DFT results

1. zinc-blende InP (space group F-43m), Cd on In's site, charge -1, no free-carrier scattering: HSE06 (partly with r2SCAN force constants) + T-matrix and Boltzmann transport (remark: the same calculation in r2SCAN missed its lab check on dopants that give free carriers; the defect's scattering is probably a little low) kL (300 K, defect conc. 1e17 cm⁻³) 71.7 W/(m K), lattice thermal conductivity at room temperature for a defect concentration of 1 × 10¹⁸ cm⁻³ 71.3 W/(m K), lattice thermal conductivity κl (300 K, 1e19 defects/cm³) 67.7 W/(m K), κL at room temperature with 1 × 10²⁰ defects/cm³ 50.1 W/(m K), lattice part of the thermal conductivity at room temperature with 1 × 10²¹ defects per cm³ 25.9 W/(m K)
2. polar o-phase (Pca21) HfO2 (111) film with 2 layers of metal ions and vacuum on both sides, bulk P along [001], H2O surface density of 4 per 45 Å² on each of the two faces: HSE06 on r2SCAN+rVV10 geometries (remark: the same calculation in r2SCAN+rVV10 missed its lab check; includes the effect of the field from its faces' net charge) total-energy change on adsorption per H2O added to the pristine slab (negative if stabilizing) -0.991 eV
3. RuO3 adsorbed on the Ru(10-11) surface: rev-vdW-DF2 (remark: this method missed its lab check) ΔE_ads (negative for stable adsorption) -5.67 eV, formation energy w.r.t. Ru(s) + H2O(g) + H2(g) 0.38 eV
4. reaction SO2Cl⁺(g) → SOCl⁺(g) + O(g): ωB97M-V//ωB97X-D3(BJ) (remark: not checked against measurements) reaction energy for dissociation at 0 K 3.16 eV
5. t-phase ZrO2 (space group P42/nmc), epitaxially strained to the (101) plane of the polar phase at +3% biaxial strain, in its own lowest-energy orientation: r2SCAN+rVV10 (remark: this method missed its lab check; the tetragonal cell is distorted, and is tetragonal only on average) mean strain-clamped static permittivity, electronic plus ionic 30.2, static εzz at fixed strain, z along the film normal and the fourfold axis at about 45° to z 26.2, smallest principal static relative permittivity, strain-clamped 18.9, intermediate principal clamped static permittivity ε^S 34.4, largest principal static dielectric constant at fixed strain 37.2
6. CH3 on the Al/Ni-terminated (110) surface of NiAl: detailed balance with unit sticking on rev-vdW-DF2 (remark: this method missed its lab check on binding energies) common logarithm of the desorption rate coefficient k_des in s⁻¹ at 200 °C -0.5, common logarithm of the desorption rate coefficient k_des in s⁻¹ at 300 °C 2.4, common logarithm of the desorption rate coefficient k_des in s⁻¹ at 400 °C 4.4
7. gas-phase dissociative ionization e⁻ + Ru(acac)(CO) → Ru(CO)⁺ + acac + 2 e⁻, acac: acetylacetonato: PBE0-D3(BJ)//ωB97X-D3(BJ) (remark: not checked against measurements) thermodynamic threshold (T = 0 K) 11.34 eV
8. gaseous AlF3(CO), name: carbonyltrifluoroaluminium: binary-encounter-Bethe (BEB) theory on Hartree-Fock orbitals with an ωB97M-V threshold (remark: not checked against measurements; its ionization threshold is unsure) Maxwellian electron-impact ionization rate coefficient at Te = 2 eV 1e-17 m³/s, Maxwellian electron-impact ionization rate coefficient at Te = 3 eV 2.1e-16 m³/s, Maxwellian electron-impact ionization rate coefficient at Te = 5 eV 2.9e-15 m³/s, Maxwellian electron-impact ionization rate coefficient at Te = 10 eV 2.7e-14 m³/s